DFT results

1. BaMnO$_2$Br (Cmcm): r²SCAN+U max. phonon frequency 684 cm-1, highest LO phonon frequency at Γ 680 cm-1, average phonon frequency 258 cm-1, θ$_D$ (from mean phonon frequency) 496 K, largest gap in the phonon spectrum 86 cm-1, E$_{ZPE}$ 48.0 meV per atom
2. Y$_2$Hf$_2$O$_5$S$_2$ (I4/mmm), hole transport: r²SCAN + SOC peak relaxation-time-normalized power factor at 300 K 7.1 ×10¹⁰ W/(m K² s), peak relaxation-time-normalized power factor at 600 K 16 ×10¹⁰ W/(m K² s), peak relaxation-time-normalized power factor at 900 K 24 ×10¹⁰ W/(m K² s)